Simulation summary

crystal  space group  system  method  maximum PF/τ at 300 K [×10¹⁰ W/(m K² s)]  maximum PF/τ at 600 K [×10¹⁰ W/(m K² s)]  maximum PF/τ at 900 K [×10¹⁰ W/(m K² s)]
BiGaO<sub>3</sub>  P4mm, tetragonal  mobile electrons  HSE06 + spin-orbit coupling  2.6  7.1  13
ZnO  F-43m  electrons  r2SCAN + spin-orbit coupling  1.7  4.7  8.6